{"compound": "tetragonal Bi2OS2", "space_group": "P4/nmm", "system": "(110) in-plane biaxial strain of +3%", "method": "LDA", "strain energy per atom [meV/atom]": 18.81, "avg. in-plane stress (+ = tension) [GPa]": 4.427}
{"compound": "rhombohedral CdZnIn4O8", "space_group": "R3m", "system": "+1.6% biaxial strain parallel to (0001), zero out-of-plane strain", "method": "AM05", "strain energy per atom [meV/atom]": 7.503, "avg. in-plane stress (+ = tension) [GPa]": 4.927}
{"compound": "monoclinic W2SeS2Te", "space_group": "Cm", "system": "uniaxial strain ε = +1% along [001]", "method": "rVV10", "strain energy per atom [meV/atom]": 1.100, "uniaxial stress σ (positive in tension) [GPa]": 1.637}
{"compound": "tetragonal BeMgCd2Te4", "space_group": "P-42m", "system": "(001) in-plane biaxial strain of -1.6%", "method": "PET-OMAD-S (machine-learned potential)", "strain energy per atom [meV/atom]": 2.362, "avg. in-plane stress (+ = tension) [GPa]": -0.802}
{"compound": "orthorhombic TaPt", "space_group": "Cmcm", "system": "(010) in-plane biaxial strain of -3%", "method": "GGA-PBEsol", "remark": "doubtful", "strain energy per atom [meV/atom]": 36.64}
{"compound": "In4S4TeSe", "space_group": "Imm2", "system": "+4.5% shear strain between [010] and [001]", "method": "GGA-PBEsol", "strain energy per atom [meV/atom]": 2.366, "τ_shear [GPa]": 0.547}
{"compound": "TiSi2-type RuAl2", "system": "(100) in-plane biaxial strain of +1%", "method": "GGA-PBEsol", "strain energy per atom [meV/atom]": 3.347, "avg. in-plane stress (+ = tension) [GPa]": 3.823}
{"compound": "In5AlAs3Bi3", "space_group": "P3m1", "system": "-3% uniaxial strain along [11-20]", "method": "GGA-PBEsol", "strain energy per atom [meV/atom]": 4.005, "uniaxial stress σ (positive in tension) [GPa]": -1.223}
{"compound": "wurtzite ZnTe", "space_group": "P63mc", "system": "(10-10) in-plane biaxial strain of +0.75%", "method": "optB88-vdW", "strain energy per atom [meV/atom]": 1.215, "avg. in-plane stress (+ = tension) [GPa]": 0.595}
{"compound": "rock-salt AgCl", "space_group": "Fm-3m", "system": "-0.8% uniaxial strain along [111]", "method": "GGA-PBEsol", "strain energy per atom [meV/atom]": 0.054, "uniaxial stress σ (positive in tension) [GPa]": -0.106}
{"compound": "CaC2-type BaO2", "system": "uniaxial strain ε = +0.75% along [110]", "method": "LDA", "strain energy per atom [meV/atom]": 0.481, "uniaxial stress σ (positive in tension) [GPa]": 1.327}
{"compound": "monoclinic PbCd2ZnSe4", "space_group": "Pm", "system": "(001) in-plane biaxial strain of -2.4%", "method": "GGA-PBEsol", "strain energy per atom [meV/atom]": 5.783, "avg. in-plane stress (+ = tension) [GPa]": -1.466}
{"compound": "rhombohedral In4GaPAs4", "space_group": "R3m", "system": "(0001) in-plane biaxial strain of +4.5%", "method": "PET-OMat-S (machine-learned potential)", "strain energy per atom [meV/atom]": 35.65, "avg. in-plane stress (+ = tension) [GPa]": 4.222}
{"compound": "trigonal SrMg2As2", "space_group": "P-3m1", "system": "uniaxial strain ε = +4.5% along [0001]", "method": "GGA-PBEsol", "strain energy per atom [meV/atom]": 11.89, "uniaxial stress σ (positive in tension) [GPa]": 3.466}
{"compound": "rock-salt ZnO", "system": "uniaxial strain ε = -1.5% along [001]", "method": "r²SCAN", "strain energy per atom [meV/atom]": 0.965, "uniaxial stress σ (positive in tension) [GPa]": -2.185}
{"compound": "RbIn4I5", "space_group": "I4/m", "system": "+1.5% biaxial strain in the (001) plane", "method": "r²SCAN", "strain energy per atom [meV/atom]": 2.182, "avg. in-plane stress (+ = tension) [GPa]": 0.502}
{"compound": "trigonal Fe2Si", "space_group": "P-3m1", "system": "(0001) in-plane biaxial strain of -0.5%", "method": "HISS", "remark": "doubtful", "strain energy per atom [meV/atom]": 0.630, "avg. in-plane stress (+ = tension) [GPa]": -1.672}
{"compound": "orthorhombic CdB2O4", "space_group": "Cccm", "system": "uniaxial strain ε = +0.8% along [100]", "method": "PET-OMat-S (machine-learned potential)", "strain energy per atom [meV/atom]": 0.828, "uniaxial stress σ (positive in tension) [GPa]": 3.362}
{"compound": "monoclinic LaNbO4", "system": "uniaxial strain ε = -0.8% along [001]", "method": "SevenNet-0 (machine-learned potential)", "remark": "doubtful", "strain energy per atom [meV/atom]": 0.170, "uniaxial stress σ (positive in tension) [GPa]": -0.442}
{"compound": "monoclinic PbCd3Se2S2", "space_group": "C2", "system": "shear strain of +1.5% between the [001] and [010] directions", "method": "r²SCAN", "strain energy per atom [meV/atom]": 0.228, "τ_shear [GPa]": 0.169}
{"compound": "rhombohedral Hg5Se4Te", "space_group": "R3m", "system": "+2.4% [0001] uniaxial strain, lateral dimensions fixed", "method": "r2SCAN+D3(BJ)-ATM", "strain energy per atom [meV/atom]": 4.158, "uniaxial stress σ (positive in tension) [GPa]": 1.820}
{"compound": "rhombohedral Pb6CdSTe6", "space_group": "R3m", "system": "(0001) in-plane biaxial strain of -0.75%", "method": "r²SCAN", "strain energy per atom [meV/atom]": 0.768, "avg. in-plane stress (+ = tension) [GPa]": -0.508}
{"compound": "half-Heusler ScRhTe", "system": "(001) in-plane biaxial strain of +0.75%", "method": "PET-MAD-S 1.6+D3(BJ) (machine-learned potential)", "strain energy per atom [meV/atom]": 1.297, "avg. in-plane stress (+ = tension) [GPa]": 1.347}
{"compound": "Ti2Cr", "space_group": "Cmcm", "system": "-1% biaxial strain in the (001) plane", "method": "SevenNet-l3i5 (machine-learned potential)", "strain energy per atom [meV/atom]": 1.647, "avg. in-plane stress (+ = tension) [GPa]": -1.858}
{"compound": "elpasolite K2LiAlH6", "system": "+1.6% biaxial strain parallel to (001), zero out-of-plane strain", "method": "r2SCAN+D3(BJ)-ATM", "strain energy per atom [meV/atom]": 1.388, "avg. in-plane stress (+ = tension) [GPa]": 1.161}
{"compound": "Al3P2As", "space_group": "P3m1", "system": "+2.25% biaxial strain in the (0001) plane", "method": "PET-OMat-S (machine-learned potential)", "strain energy per atom [meV/atom]": 11.31, "avg. in-plane stress (+ = tension) [GPa]": 3.596}
{"compound": "tetragonal SiGe9", "space_group": "I-4m2", "system": "+1.6% [110] uniaxial strain, lateral dimensions fixed", "method": "r²SCAN", "strain energy per atom [meV/atom]": 2.324, "uniaxial stress σ (positive in tension) [GPa]": 2.050}
{"compound": "thortveitite-type In2Ge2O7", "system": "+1.5% biaxial strain parallel to (001), zero out-of-plane strain", "method": "vdW-DF", "strain energy per atom [meV/atom]": 4.771, "avg. in-plane stress (+ = tension) [GPa]": 3.516}
{"compound": "Li4Se3S", "space_group": "P3m1", "system": "+1.8% shear strain between [0001] and [11-20]", "method": "GGA-PBEsol", "strain energy per atom [meV/atom]": 0.185, "τ_shear [GPa]": 0.184}
{"compound": "tetragonal AcSBr", "space_group": "P4/nmm", "system": "uniaxial strain ε = +2.4% along [001]", "method": "r²SCAN", "strain energy per atom [meV/atom]": 4.300, "uniaxial stress σ (positive in tension) [GPa]": 1.774}
{"compound": "rhombohedral CsAcTeSe", "space_group": "R3m", "system": "uniaxial strain ε = +0.5% along [11-20]", "method": "MACE-MPA-0 (machine-learned potential)", "strain energy per atom [meV/atom]": 0.138, "uniaxial stress σ (positive in tension) [GPa]": 0.203}
{"compound": "tetragonal AgBiOTe", "space_group": "P4/nmm", "system": "shear strain of +2.25% between the [001] and [110] directions", "method": "SevenNet-l3i5 (machine-learned potential)", "strain energy per atom [meV/atom]": 0.507, "τ_shear [GPa]": 0.329}